Simulation summary

amorphous InZnO_x (In/Zn = 5/1), In atom (bonded to 7 O at 2.10 to 2.55 Å), pristine, quenched model 3 by LAK on r²SCAN geometries (remark: such values missed their lab check, which had only other elements; a learned potential made the glass) -> ¹¹⁵In quadrupolar coupling constant C_Q 169 MHz
an N dangling bond (backed by three Ga) with added F near the interface of Si3N4 on the polar faces of GaN, 1.0 Å into the GaN from interface 2, the N face, (000-1), of GaN against Si3N4 by HISS (remark: one site in one model; the site was built around H, so may be tight; a lower structure may be missing; the passivant doesn't stay bonded at the defect; the defect moves or rebonds away from this site; its depth differs with its charge; not checked against measurements) -> energy released on binding a free F atom, with the defect in charge state -1 both before and after 3.16 eV, binding energy relative to an isolated F atom with the Fermi level at midgap of GaN (positive = bound) 3.16 eV, F binding energy Eb (free-atom reference, positive if bound, EF at the GaN CBM) 5.18 eV
the aqueous cleavage of the Si-Si bond of Si(OH)3-SiH2SiH3 (a cluster model of silicon) by OH⁻, 3 further explicit waters, etchant at 1 mol/L, associative path by ωB97M-V/SMD//B3LYP-D4 (remark: this method missed its lab check) -> ΔG‡ component at 25 °C from the electronic energy in vacuum 24.4 kJ/mol, implicit solvation term in ΔG‡ (25 °C) 21.3 kJ/mol, ΔZPE‡ at 25 °C -3.3 kJ/mol, thermal enthalpy term ΔH‡_therm of the Gibbs energy of activation at 25 °C -2.4 kJ/mol, −TΔ‡S (25 °C) 6.5 kJ/mol
PH3* → PH2* + H* on the Al-terminated NiAl(100) surface by optB88-vdW//rev-vdW-DF2 (remark: the same calculation in rev-vdW-DF2 missed its lab check) -> forward activation barrier from the adsorbed reactant 0.37 eV, transition-state level on the energy profile, with the gas-phase reactant as zero -0.52 eV
an interstitial N2 molecule in amorphous In-Ga-Zn oxide (In:Ga:Zn = 2:1:2), at a site beside a void where it rests at charge 0 as an N2 molecule, with N bonded to no metal, and N bonded to no metal, Fermi level at the conduction band minimum, against N2 gas by HISS (remark: a learned potential made the glass; not checked against measurements; without dispersion; one site in one model; includes a lasting rearrangement of the glass) -> defect formation energy E^f[X^q] for q = 0 1.18 eV
a bilayer of H-WSTe (S-W-Te from the bottom) sliding from AbA BcB to AbA CaC stacking, sites lettered from the bottom, anions in capitals by rev-vdW-DF2 (remark: not checked against measurements; rough, as the gap is nearly or fully closed) -> change in the potential step ΔV = V(vacuum above) − V(vacuum below) 106.8 mV, magnitude of ΔP_2D/2 on switching (out-of-plane dipole per unit area) 0.473 pC/m
clean Au(111), ordered monolayer of the amine C10H6F17N (R-NH2 → RNH2*, R = 1H,1H,2H,2H-perfluorodecyl), surface density 2.75 molecules per nm², 1 in each cell by BEEF-vdW on rev-vdW-DF2 geometries (remark: not checked against measurements; without the herringbone reconstruction) -> reaction energy per molecule relative to the uncoated surface and gas-phase molecules (negative = favorable) -1.09 eV, substrate workfunction (WF) before SAM deposition 5.37 eV
Ru2Al3 (I4/mmm), Ge diffusion via vacancies, starting from Ge_Ru + V_Ru, lowest-energy pair with Ge moved to the Al site by PBEsol on r²SCAN geometries (remark: the same calculation in r2SCAN missed its lab check; an upper bound) -> activation energy for diffusion with a frozen-in vacancy concentration 2.65 eV